First-principles data

compound, method, remark, "upper limit to log₁₀ k at 100 °C (high-pressure limit, k in cm³ molecule⁻¹ s⁻¹)", "upper limit to log₁₀ k at 200 °C (high-pressure limit, k in cm³ molecule⁻¹ s⁻¹)", "upper limit to log₁₀ k at 300 °C (high-pressure limit, k in cm³ molecule⁻¹ s⁻¹)", "upper limit to log₁₀ k at 400 °C (high-pressure limit, k in cm³ molecule⁻¹ s⁻¹)"
vapor-phase ligand metathesis of Sc(CH3)2Cl with Al(CH3)3 giving Sc(CH3)3 and Al(CH3)2Cl, collision-limit rate theory on ωB97M-V//ωB97X-D3(BJ), "not checked against measurements; no saddle was found, and the real rate may be far lower; the pair may be trapped as a complex", -17.8, -15.8, -14.5, -13.6
gas-phase ligand exchange MnCp2 + AlCl3 → MnCpCl + AlCpCl2, collision-limit rate theory on PBE0-D3(BJ)//ωB97X-D3(BJ), "not checked against measurements; no saddle was found, and the real rate may be far lower; a ground state's spin is unsure; one step's saddle wasn't found in DFT; the pair may be trapped as a complex", -9.6, -9.6, -9.5, -9.5
vapor-phase ligand metathesis of TaH2Cl3 with AlH3 giving TaH3Cl2 and AlH2Cl, collision-limit rate theory on PBE0-D3(BJ)//ωB97X-D3(BJ), "not checked against measurements; no saddle was found, and the real rate may be far lower; the pair may be trapped as a complex", -9.4, -9.3, -9.3, -9.2
the gas-phase silylation YCl3 + SiHCl3 → Y(SiCl3)Cl2 + HCl, collision-limit rate theory on r2SCAN-D4//ωB97X-D3(BJ), "not checked against measurements; no saddle was found, and the real rate may be far lower; a species has a lower isomer; an atom bridges the metal and another atom in the product", -31.1, -26.6, -23.7, -21.6